Simulation summary

Formula & Space group & Case & Functional & Result \\
\hline
InTlHg$_{4}$Sr$_{2}$ & R$\bar{3}$m & - & MACE-MPA-0 (machine-learned potential) & volume 28.5 Å³ per atom \\
MgNaHBr$_{2}$ & Pmmm & - & GW (G₀W₀@PBE) & calculated band gap 5.67 eV \\
NbWSi4 & Amm2 & - & PET-OMat-S (machine-learned potential) & bulk modulus 172 GPa \\
GeY$_{2}$Sb$_{2}$Te$_{7}$ & P3m1 & +3% (0001) biaxial strain, out-of-plane dimension fixed & GLLB-SC & calculated smallest direct gap 0.945 eV \\